* Ra3ZnTe4 (Pnma): r²SCAN+rVV10 energy of formation -1.55 eV per atom
* Li4Ti5O12 (C2/c): HSE06 hybrid DFT energy of formation -2.95 eV per atom
* Ag8Cu7Al16RhS32 (P-42m): r²SCANh energy of formation -0.93 eV per atom
* SrCaU2O8 (C2/m): r2SCAN meta-GGA energy of formation -3.46 eV per atom
* RbVN2 (Pbca): r²SCAN+rVV10 energy of formation -0.99 eV per atom
* Fe3Co3B2Te (P4_2/mcm): r2SCAN meta-GGA energy of formation -0.10 eV per atom
* Ca2ZrO4 (Pbam): r2SCAN meta-GGA energy of formation -3.50 eV per atom
* KBa3Sr4Ir4Ta4O24 (P-42m): r2SCAN meta-GGA energy of formation -2.60 eV per atom
* La2Se2S (Pnma): r²SCAN+rVV10 energy of formation -2.41 eV per atom
* LaNiSnH2 (P6_3/mmc): r2SCAN meta-GGA energy of formation -0.64 eV per atom
* LaRu2P2 (P2_1/m): r2SCAN meta-GGA energy of formation -1.12 eV per atom
* 3C-SiC (F-43m): r²SCAN+rVV10 energy of formation -0.32 eV per atom [observed: formation enthalpy -65.3 kJ/mol (cubic, beta, 298.15 K)]
* Ti2RuAg2 (I4/mmm): r2SCAN meta-GGA energy of formation -0.23 eV per atom
* CaAg6O8 (Fm-3m): r2SCAN meta-GGA energy of formation -0.57 eV per atom
* TaPd2 (Immm): r2SCAN meta-GGA energy of formation -0.46 eV per atom
* magnesium (Fd-3m): DFT (PBEsol) energy of formation 0.08 eV per atom
* Nb6As5S4 (P-62m): B3LYP energy of formation -0.75 eV per atom
* Mo3Co3N (Fd-3m): r2SCAN meta-GGA energy of formation -0.14 eV per atom
* β-NaFeO2-type magnesium silicon nitride: HSE06 hybrid DFT energy of formation -1.25 eV per atom
* SrMg2N2 (P6_3/mmc): HSE06 hybrid DFT energy of formation -0.69 eV per atom
* GdAg18Rh5F36 (C2/m): r2SCAN meta-GGA energy of formation -1.61 eV per atom
* Mg5Hf13N16 (P2/m): r2SCAN meta-GGA energy of formation -1.69 eV per atom
* full-Heusler Fe2TaGa: r2SCAN meta-GGA energy of formation -0.15 eV per atom
* PbMgMo3O12 (P2_1/c): r2SCAN meta-GGA energy of formation -2.01 eV per atom